First-principles data

HfPd3Te2Se6 in P1, No. 1 was studied in DFT-r2SCAN, where its energy of formation equals -0.55 eV per atom. Pb3FeNb2O9 in P-3m1, No. 164 (at the lattice parameters of Ba3FeNb2O9) was studied in DFT-r2SCAN, where its net moment equals 0.27 μB per atom. Sc5Zn4Al in P4/mmm was studied in OFR2, where its energy of formation equals -0.41 eV per atom. CaAu4In2 in I4/mmm, No. 139 (-2% biaxial strain parallel to (100)) was studied in M06-SX, where its density of states within about 0.2 eV of the Fermi level equals 0.245 states/eV per atom.